Q: What does r²SCAN give for a (11-20)-oriented slab of Ti6GaN (~12 Å thick, indexed on the ordered crystal's axes)?
A: The work function is 3.70 eV.